{"compound": "α-cristobalite SiO2(101) surface with 4.9 single silanol groups per nm²", "system": "C atom (in a molecule with no bond to the surface; bonded to N and 2 C; C-N 1.37 Å, C-C 1.40 to 1.41 Å) of intact adsorbed benzotriazole, adsorbate coverage of 0.61 per nm²", "method": "PBEsol ΔSCF on r2SCAN+rVV10 geometries", "remark": "not checked against measurements", "core-level C 1s binding-energy shift (relative to C bonded to N and 2 C in gaseous benzotriazole, 1.38, 1.40 and 1.41 Å from its heavy neighbours) [eV]": 0.14}